Computed values

Au2Sb (P63/mmc), Sn substituting for Sb, 1 in 8 | DFT (PBEsol) | energy of substitution: -0.40 eV
NbMo2CrN4 (P3m1), B substituting for N (next to 6 Mo), 1 in 16 | r2SCAN meta-GGA | a-axis length: 2.837 Å | unit-cell edge length c: 11.21 Å | average distance from the dopant site to its 6 nearest neighbors: 2.183 Å | relative variation of the volume per atom: 0.791 %
YFeCrSi2(100) surface (I-4m2), 7.7 Å film | DFT (PBEsol) | average nearest-neighbour interatomic distance: 2.436 Å | vertical distance between the film's topmost and bottommost nuclei: 5.900 Å | closest atom–atom distance: 2.285 Å
LuCuAs2 (P4/nmm) | TM | N(E) within ~0.4 eV of EF: 0.238 states/eV per atom
Hf2NbVN4(010) surface (Cm), 4.7 Å film | r2SCAN meta-GGA | N(E) within ~0.2 eV of EF: 0.487 states/eV per atom
ZrTi2MoN2 (P2/m), boron substituting for nitrogen (B_N) (next to 4 Ti and 2 Zr), 1 in 8 | r2SCAN meta-GGA | energy of substitution: 3.54 eV
beta-Sr2SiO4 (P21/c), Ba substituting for Sr (8-fold site), 1 in 8 | HSE06 hybrid DFT | calculated largest spacing between adjacent energy levels near the Fermi level: 6.141 eV | calculated HOMO-LUMO gap: 6.141 eV
Sc2ZnAl3 (R-3m), lutetium substituting for scandium (Lu_Sc), 1 in 8 | r2SCAN meta-GGA | energy of substitution: 0.06 eV